DFT results

crystal  space group  system  theory  remark  log₁₀ solubility of I (I/host atomic ratio) at 100 °C  log₁₀ solubility of I (I/host atomic ratio) at 400 °C  log₁₀ solubility of I (I/host atomic ratio) at 800 °C
AlRu  Pm-3m, cubic  I in an interstitial position (I_i), I takes a site of Al and pushes that atom out, under 1 bar each of HI and H2, if no compound forms  DFT-r2SCAN  not checked against measurements; the lowest interstitial has a host atom off its site, which may take a high barrier to reach; the small cell strains the interstitial, raising its energy  -118.8  -67.8  -44.1
Ni3Si  Pm-3m, cubic  I in an interstitial position (I_i), I takes a site of Si and pushes that atom out, under 1 bar of I2, if no compound forms  r2SCAN+rVV10 on rescaled r2SCAN geometries  not checked against measurements; the lowest interstitial has a host atom off its site, which may take a high barrier to reach; the whole cell distorts with the interstitial, so it may depend much on the cell's size; the small cell strains the interstitial, raising its energy  -109.5  -62.3  -40.3